compound; space group; case; theory; surface energy γ of the lowest-energy face in its most stable termination at the nitrogen-rich limit [J/m2]; electron work function for the energetically most favorable surface orientation and termination in the nitrogen-rich limit [eV]
tetragonal tungsten rhenium nitride WRe2N3; P4/mmm; rich: N; r2SCAN; 1.33; 4.57
hexagonal Zr6B4AsN3; P-6m2; rich: N; r2SCAN; 1.65; 5.15
Ti6WN8; Fm-3m; rich: N; r2SCAN; 1.11; 3.48
hexagonal Zr8B6N4Te; P-6m2; rich: N; r2SCAN; 0.30; 4.48